Computed values

## Al2ZnCu3 in P4/mmm, tetragonal
r2SCAN results
calculated electronic band gap: 0.0 eV

## Sr2SnI6 in R-3m
HSE06 results
calculated electronic band gap: 2.5 eV